Computed values

| Formula | Functional | Remark | Result |
|---|---|---|---|
| non-crystalline (La<sub>2</sub>O<sub>3</sub>)<sub>0.81</sub>(Al<sub>2</sub>O<sub>3</sub>)<sub>0.19</sub> | r²SCAN+rVV10 | a learned potential made the glass | harmonic heat capacity (500 K) 0.407 J/(g K); harmonic heat capacity (600 K) 0.416 J/(g K) |
| non-crystalline In<sub>18</sub>Ge<sub>28</sub>Se<sub>54</sub> | r²SCAN+rVV10 | a learned potential made the glass | harmonic heat capacity (100 K) 0.216 J/(g K); harmonic heat capacity (150 K) 0.254 J/(g K); harmonic heat capacity (200 K) 0.272 J/(g K); harmonic heat capacity (250 K) 0.280 J/(g K); harmonic heat capacity (300 K) 0.286 J/(g K); harmonic heat capacity (400 K) 0.291 J/(g K) |
| amorphous In41Sn23Ga19W17 oxide | r²SCAN+rVV10 | a learned potential made the glass | harmonic heat capacity (500 K) 0.428 J/(g K); harmonic heat capacity (600 K) 0.443 J/(g K) |
| non-crystalline (HfO<sub>2</sub>)<sub>0.9</sub>(ZrO<sub>2</sub>)<sub>0.1</sub> | r²SCAN+rVV10 | a learned potential made the glass; this method failed its lab check; its conductivities tend to be low | Allen-Feldman thermal conductivity at 300 K 0.883 W/(m K); thermal diffusivity at 300 K 0.343 mm²/s |
| non-crystalline 66Al<sub>2</sub>O<sub>3</sub>·34Li<sub>2</sub>O | r²SCAN with HSE06's shift | a learned potential made the glass | calculated Tauc gap 5.616 eV; refractive index at 633 nm 1.628 |
| non-crystalline (Al<sub>2</sub>O<sub>3</sub>)<sub>0.6</sub>(La<sub>2</sub>O<sub>3</sub>)<sub>0.4</sub> | r²SCAN+rVV10 | a learned potential made the glass | mean Born charge (Al) 2.67 e; mean Born charge (La) 3.97 e; mean Born charge (O) -2.12 e |
| non-crystalline B<sub>0.53</sub>Si<sub>0.47</sub>O<sub>0.779</sub>N<sub>0.637</sub> | r²SCAN+rVV10 | a learned potential made the glass | harmonic heat capacity (100 K) 0.240 J/(g K); harmonic heat capacity (150 K) 0.397 J/(g K); harmonic heat capacity (200 K) 0.541 J/(g K); harmonic heat capacity (250 K) 0.669 J/(g K); harmonic heat capacity (300 K) 0.782 J/(g K); harmonic heat capacity (400 K) 0.962 J/(g K) |
| amorphous Sn62Ge16In11Zn11 oxide | r2SCAN meta-GGA | a learned potential made the glass | static dielectric constant 13.750 |